Calculated properties

| Compound | Space group | System | Functional | Remark | Result |
|---|---|---|---|---|---|
| Sc2Pt3Zn | P-3m1 | - | HISS+SOC | - | density of states within about 0.2 eV of the Fermi level 0.446 states/eV per atom |
| indium telluride (In2Te) | Cmcm | - | r2SCAN meta-GGA | - | density of states within about 0.2 eV of the Fermi level 0.351 states/eV per atom |
| TiAu5 intermetallic | P-62m | - | HISS | doubtful: the average over energy may be far from the value at the Fermi level itself, and can even change the other way | density of states within about 0.2 eV of the Fermi level 0.500 states/eV per atom |
| Fe3Co4Ge2 | P-3m1 | - | HSE06 hybrid DFT | - | density of states within about 0.2 eV of the Fermi level 0.175 states/eV per atom; spin polarisation near the Fermi level 7.94 %; largest spin moment on one atom 3.337 μB |
| ScNi4Au intermetallic | F-43m | - | rev-vdW-DF2 | - | density of states within about 0.2 eV of the Fermi level 1.059 states/eV per atom |
| Si5C2Ge3 | Cm | - | optB86b-vdW | - | density of states within about 0.2 eV of the Fermi level 0.077 states/eV per atom |
| Sb3Se2 | R-3m | -2.4% biaxial strain in the (0001) plane | DFT-LDA | - | density of states within about 0.2 eV of the Fermi level 0.558 states/eV per atom; mean in-plane stress, positive in tension -1.708 GPa |
| palladium aluminum germanide (PdAl6Ge2) | P-62m | - | r2SCAN meta-GGA | - | density of states within about 0.2 eV of the Fermi level 0.282 states/eV per atom |
| TiPtAl | P63/mmc | - | HSE06 hybrid DFT | - | density of states within about 0.2 eV of the Fermi level 0.484 states/eV per atom |
| magnesium zirconium nitride (MgZr3N) | Pm-3m | - | HSE06 hybrid DFT | - | density of states within about 0.2 eV of the Fermi level 0.355 states/eV per atom |
| AuCu3Zn4 intermetallic | P4/mmm | - | HSE06 hybrid DFT | - | density of states within about 0.2 eV of the Fermi level 0.211 states/eV per atom |
| barium iridium gold nitride (Ba2IrAuN) | P4/mmm | - | PBEsol+SOC | - | density of states within about 0.2 eV of the Fermi level 0.402 states/eV per atom |